{"formula": "Ni4AgGa", "sg": "Cmmm, orthorhombic", "xc": "GAM", "density of states within about 0.2 eV of the Fermi energy [states/eV per atom]": 1.200}
{"formula": "WCo7", "sg": "I4/mmm, tetragonal", "xc": "DFT (PBEsol)", "heat of formation [eV atom⁻¹]": 0.01}
{"formula": "C4H5F2NO2", "sg": "P21/c, monoclinic", "case": "under an applied pressure of 1.5 GPa", "xc": "r2SCAN meta-GGA", "calculated lowest direct bandgap [eV]": 6.092}
{"formula": "Zr4HfMoN6", "sg": "C2/m", "xc": "PET-OMat-S (machine-learned potential)", "average volume per atom [A^3/atom]": 13.5}
{"formula": "ZnPbTi4N2", "sg": "P-6m2, hexagonal", "case": "(0001) in-plane biaxial strain of -0.8%", "xc": "CHGNet 0.3.0 (machine-learned potential)", "average volume per atom [A^3/atom]": 14.3}
{"formula": "MoPt2Se3Te3", "sg": "P3m1, trigonal", "xc": "HSE06 hybrid DFT", "remark": "doubtful: it includes the strain energy of another functional's geometry", "heat of formation [eV atom⁻¹]": -0.31}
{"formula": "ordered CdSe0.5Te0.5", "sg": "P3m1, trigonal", "xc": "DFT-LDA", "heat of formation [eV atom⁻¹]": -0.43}
{"formula": "kesterite CdCu2GeSe4", "case": "with the lattice vectors of MgCu2GeSe4", "xc": "r2SCAN meta-GGA", "strong-absorption edge at α = 10 × 10⁴ cm⁻¹ [eV]": 1.223, "reflectance at 589 nm [%]": 24.29, "n(589 nm)": 2.616, "extinction coefficient at 589 nm": 0.864, "n(193 nm)": 2.152, "extinction coefficient at 193 nm": 1.883}
{"formula": "chlorine", "sg": "Fmmm, orthorhombic", "xc": "HSE06+BSE", "binding energy E_b of the lowest-energy direct exciton [eV]": 2.813, "lowest dipole-allowed exciton energy [eV]": 2.669}
{"formula": "FeNi6Sb", "sg": "P4/mmm, tetragonal", "xc": "r2SCAN meta-GGA", "magnetic moment per atom [μ_B/atom]": 0.74}
{"formula": "Ba2YAuO6", "sg": "Fm-3m, cubic", "xc": "DFT (PBEsol)", "calculated band gap [eV]": 1.81}
{"formula": "LaTlS2", "sg": "R-3m, rhombohedral", "xc": "r2SCAN meta-GGA", "bulk modulus B_0 [GPa]": 44}